We ran ωB97M-V//r²SCAN+rVV10 on a neutral Sb atom on N's site in H-covered (0001) surface of GaN (H adatoms at 0.75 per surface atom, 1.05 nm² cell) (remark: r2SCAN+rVV10 missed its lab check; includes a rearrangement of the surface; other bonds change too) and found that its segregation energy from the 6th to the 2nd atomic layer, negative if favorable is -5.06 eV.